Simulation summary

Formula, System, Method, Remark, Result
V_Se with an added F in the near-interface region of amorphous HfO2 on a WSe2 monolayer, "defect depth 1.6 Å from interface 1, host monolayer WSe2", TASK, one site in one model; one charge is only metastable; includes a wider rearrangement of the stack; its depth differs with its charge; the same calculation in HSE06 missed its lab check, transition level above valence band of monolayer WSe2 (-2/-3) 1.80 eV
O vacancy near the interface of an amorphous Al2O3 layer on a WSe2 monolayer, "at a depth of 4.9 Å in amorphous Al2O3 from interface 2, 3-fold coordinated by Al", TASK, one site in one model; not converged with the cell's size; a lower structure may be missing; the same calculation in HSE06 missed its lab check, transition level above valence band of monolayer WSe2 (+2/0) 1.15 eV